First-principles data

Compound; Space group; System; experiment; Theory; Remark; Result
AlGa3As3Sb; Pm, monoclinic; neutral missing Al atom (VAl), 32-atom cell, from the pure elements; -; DFT (PBEsol); doubtful; defect formation energy 2.70 eV
PAsO4; Pnma; Si substituting for P, 1 in 8; -; PBE+D3(BJ); -; "total spin moment per cell 1 μB; largest local spin magnetic moment μ_spin 0.461 μB"
Mg2Zn2STe3; Cm; -; -; DFT (PBEsol); -; minimum interatomic distance 2.441 Å
TaMoS2Se2; P3m1, trigonal; P-on-S substitution (PS) (next to 3 Ta), 1 in 8; -; DFT (PBE); -; DOS near E_F (about ±0.4 eV) 0.359 states/eV per atom
wurtzite AlN; P63mc; -; band gap = 6.0 eV (hexagonal); SCAN; -; "calculated widest band gap in the vicinity of the Fermi level 4.901 eV; calculated HOMO-LUMO energy gap ΔE_HL 4.901 eV"
Ta; -; (111) film, about 10 Å thick, with Nb for the outermost Ta; -; DFT (PBE); -; E_vac − E_F 3.71 eV
Al6TaTi; Cmmm, orthorhombic; neutral missing Ta atom (VTa), 32-atom cell; -; DFT (PBEsol); -; "average outward relaxation of the first-neighbor shell around the defect -0.013 Å; maximum host-atom displacement 0.130 Å"
ZrSSe; P-6m2, hexagonal; neutral missing Se atom (VSe), 24-atom cell, from the pure elements; -; PBE+D3(BJ); -; defect formation energy 2.15 eV
Zn2STe(11-20); P3m1, trigonal; 6.1 Å film; -; DFT (PBE); doubtful: it includes the strain energy of another functional's geometry; surface energy σ 0.24 J/m2
MoW2GeSi5; Cm, monoclinic; -; -; r2SCAN meta-GGA; -; DOS near E_F (about ±0.2 eV) 0.074 states/eV per atom
CsLuAsBr; P-6m2; neutral O interstitial, 32-atom cell; -; DFT (PBEsol); -; total spin moment per cell 1.999 μB
Bi3SbTe6; Pm, monoclinic; free-standing 2D crystal, 1 layer; -; HSE06 hybrid DFT; -; calculated bandgap 1.35 eV
Al2CuMg; -; thin (001)-oriented layer, about 7 Å thick, with Zn for the outermost Al; -; DFT (PBEsol); doubtful; DOS near E_F (about ±0.2 eV) 0.346 states/eV per atom
Si5C4Ge; Cm, monoclinic; neutral missing Si atom (VSi) (next to 3 C), 30-atom cell, from the pure elements; -; DFT (PBE); -; defect formation energy 0.70 eV
Mo2Se3Te; P3m1, trigonal; under -1.5% of biaxial strain in the (0001) plane; -; PBE+D3(BJ); -; "unit cell dimension a 3.281 Å; cell length c 13.04 Å"
Pt3SnS3Se3Te2; Pm, monoclinic; -; -; r2SCAN meta-GGA; -; DOS near E_F (about ±0.4 eV) 0.142 states/eV per atom
Na6O2BrCl; Fm-3m, cubic; Se-on-Br substitution (SeBr), 1 in 4; -; DFT (PBEsol); -; "total spin moment per cell 0.999 μB; largest local spin magnetic moment μ_spin 0.138 μB"
Al2GaSb3; P3m1, trigonal; -; -; DFT (PBEsol); -; volume 29.1 Å3/atom
Cr2Nb2CN(1 1 0); P4mm, tetragonal; 8.6 Å film; -; DFT (PBEsol); doubtful; DOS near E_F (about ±0.2 eV) 0.628 states/eV per atom
Cd2SeTe; P-4m2, tetragonal; As-on-Te substitution (AsTe), under -2.4% of biaxial strain in the (001) plane, 1 in 8; -; PBEsol+D3(BJ); doubtful: it includes the strain energy of another functional's geometry; ΔE_sub 1.33 eV
SiO2(1 1 0); I-4, tetragonal; 12.5 Å film; SiO2 (amorphous): electron affinity = 0.9 eV (298 K); DFT (PBE); -; electron affinity χ 4.40 eV
Si2GeSn; R3m; neutral Ge vacancy, 28-atom cell, from the pure elements; -; PET-MAD-S 1.6 (machine-learned potential); -; defect formation energy 1.35 eV
β-Si3N4; P6_3/m, hexagonal; neutral missing Si atom (VSi), 42-atom cell; -; r2SCAN meta-GGA; -; "total spin moment per cell 4 μB; largest local spin magnetic moment μ_spin 0.679 μB"
ZnCd3S2Te2; Cmm2, orthorhombic; Au-on-Zn substitution (AuZn), 1 in 4; -; DFT (PBE); doubtful: it includes the strain energy of another functional's geometry; ΔE_sub 1.79 eV